compound & space group & case & theory & remark & result \\
\hline
W-doped m-HfO₂ (space group P21/c), 6.25% W and 3.12% charge-compensating vacancies on the cation sites & - & stress-free, one quasi-random Hf29W2O64 cell & HSE06 on r2SCAN+rVV10 geometries & not checked against measurements & ΔE relative to the polar Pca2_1 phase -69.8 meV per formula unit \\
H-terminated Si(111) (one H per surface Si atom) & - & etch step (*Si)GeBr3 + HF(g) + H2O(g) → *SiH + GeBr3F(g) + H2O(g) (HF breaking the last Ge-Si back bond, with H2O as the proton's relay), 1.15 nm² cell & r2SCAN+rVV10 & its k-points omit Γ, so the gap may be too wide & vacuum-referenced highest occupied eigenvalue of the slab prior to the step -5.66 eV; energy of the lowest unoccupied state of the initial slab, referenced to vacuum -4.23 eV; slab HOMO energy vs. vacuum after reaction, with any gas-phase product removed -5.05 eV \\
InGaZnO₄ quenched into the amorphous state at 270 K ps⁻¹ & - & Ga atom (bonded to 4 O and 1 H; to 5 O without the defect; 1.72 Å from the defect) at an O vacancy holding one H (charge -1; as H on metal; the missing O was bonded to 1 In, 1 Ga and 1 Zn; nearest metals Zn at 1.5 Å, Ga at 2.0 Å, In at 2.8 Å, In at 3.2 Å and Ga at 3.3 Å) & r2SCAN meta-GGA & such values missed their lab check; a learned potential made the glass; it may ionize in a larger cell; metals trap two of the electrons, and in HSE06 such forms are almost never as stable as charge +1 & ⁷¹Ga NMR quadrupolar coupling parameter C_Q 9.7 MHz; quadrupolar asymmetry 0.26 \\
cyclo-CH₂CH₂CH₂CH₂CH adsorption structure on TiN(100) with N/Ti surface termination & - & - & rev-vdW-DF2 & this method missed its lab check & formation energy referenced to gas-phase CH₄ and H₂ 3.77 eV \\
short-circuited Cr(110)/wurtzite AlN(0001)/Cr(110) capacitor & - & 8 cation planes thick, bcc Cr strained to fit the film, abrupt single-domain model & LDA on r2SCAN+rVV10 geometries & the same calculation in r2SCAN+rVV10 missed its lab check; includes any change in the interface's bonding & ΔΦ_B for electrons (P away from electrode − P toward electrode) -0.71 eV \\
HZO & Pc & F_O–V_Zr center, polar orthorhombic phase, Hf and Zr in alternate (001) planes, charge -3, on the O site with 2 Zr at 2.04 to 2.16 Å and 1 Hf at 2.13 Å, atom: Hf with 6 O at 2.02 to 2.26 Å and 1 F at 2.11 Å, 2.1 Å from the defect & r2SCAN meta-GGA & - & ground-state q_Bader(Hf) 2.66 e; Hf Bader charge variation ΔQ with respect to the perfect lattice 0.00 e \\
pristine W(110) & - & C atom (in C2H5; bonded to 3 H and C, and to W of the surface) of reacted EtI (split into C2H5 (on W) and I (on W)), coverage 0.88 per nm² & r2SCAN ΔSCF on r2SCAN+rVV10 geometries & its lab check passed, but had no case like this; other products may be lower & C 1s core-level binding energy relative to E_F (calibrated against one experimental peak) 285.21 eV \\
α-quartz SiO₂(0001) surface with a geminal silanol density of 9.7 nm⁻² & - & ordered monolayer of the aminosilane C8H21NSi (O-H* + R-SiMe2(NMe2) → O-SiMe2R* + HNMe2, R = butyl), 1.95 molecules per nm², 2 per cell & rev-vdW-DF2 & this kind of calculation missed its lab check; such changes were mostly too negative & work function change upon coating (vacuum level shift, no band bending) -0.85 eV \\